DFT results

| Compound | Symmetry | Theory | Result |
|---|---|---|---|
| Ta₂Pb₂CS₂ | R-3m, #166 | DFT-r2SCAN | Fermi velocity (RMS average) 8.03 10⁵ m/s; plasma frequency ωp along a 5.77 eV; plasma frequency for light polarized along b 5.77 eV; plasma frequency ωp along c 1.69 eV; r2SCAN Drude plasma frequency averaged in the layer plane 5.77 eV |
| Zn₆As₂Se₃ | I-4m2, #119 | r2SCAN+rVV10 | B0 69 GPa |